Calculated properties

LDA gives o-HfO2 [Pca21, orthorhombic] (remark: doubtful: it includes the strain energy of another functional's geometry) a structural energy difference relative to the P21/c form of 17.48 meV atom⁻¹.